Simulation summary

aminated monoclinic HfO2(001) surface with 3.8 NH2 and 3.8 OH groups per nm² (all in bridging sites), reaction O-H* + Ru(tmm)(CO)3 → O-Ru(CO)3(tmm·H)* (Ru(tmm)(CO)3 = tricarbonyl(trimethylenemethane)ruthenium), 1.06 nm² supercell, gas pressure 10 Pa by transition-state theory on r2SCAN+rVV10 (remark: this method missed its lab check on sticking probabilities; a lower path may exist; a lower, reacted state exists; crowded by its periodic images; the slab has a lower form; with estimated vibrations) => log10 of the frequency factor for reaction of the adsorbed molecule in s⁻¹ at 250 °C 13.6, common logarithm of the forward reaction rate coefficient (per second, from the adsorbed state) at 250 °C -10.3
W(110) (clean surface), reaction HfCp(NMe2)3 → Hf(C5H5)(NMe2)2* + NMe2* (HfCp(NMe2)3 = (cyclopentadienyl)tris(dimethylamido)hafnium) at a full inhibitor layer of butanethiol (bound by BuSH → C4H9S* + ½ H2; 6.1 per nm²), less one molecule per cell,, 1.48 nm² supercell, gas pressure 10 Pa by transition-state theory on r2SCAN+rVV10 (remark: not checked against measurements; from a constrained structure, not a true saddle; the reference layer relaxed to a lower form; with estimated vibrations) => log10 of the frequency factor for reaction of the adsorbed molecule in s⁻¹ at 250 °C 8.2, common logarithm of the forward reaction rate coefficient (per second, from the adsorbed state) at 250 °C -48.5
Cu(111) (clean surface), reaction [C4H9S]* + Ru(chd)(CO)3 → [C4H9S]Ru(chd)(CO)2* + CO (Ru(chd)(CO)3 = tricarbonyl(1,3-cyclohexadiene)ruthenium) at a full inhibitor layer of butanethiol (bound by BuSH → C4H9S* + ½ H2; 6.1 per nm²), 1.48 nm² supercell, gas pressure 10 Pa by transition-state theory on r2SCAN+rVV10 (remark: not checked against measurements; from a constrained structure, not a true saddle; with estimated vibrations) => log10 of the frequency factor for reaction of the adsorbed molecule in s⁻¹ at 250 °C 12.5, common logarithm of the forward reaction rate coefficient (per second, from the adsorbed state) at 250 °C -58.5